r²SCAN run on h-BN (P6₃/mmc, No. 194), (Mg_B + B_N) complex, defect charge +1, lattice constants taken from experiment (remark: the vacancy's electrons may be shared out unevenly) finished: average net Bader charge of 2 boron atoms at a distance of 1.7 Å from the defect centre = 1.30 e, Bader charge on a single B atom at 1.9 Å from the defect centre = 1.19 e, average net Bader charge of 2 nitrogen atoms at a distance of 2.3 Å from the defect centre = -2.26 e, average net Bader charge of 2 nitrogen atoms at a distance of 2.7 Å from the defect centre = -2.20 e, Bader charge on a single B atom at 2.7 Å from the defect centre = 2.21 e, average net Bader charge of 2 nitrogen atoms at a distance of 2.9 Å from the defect centre = -2.22 e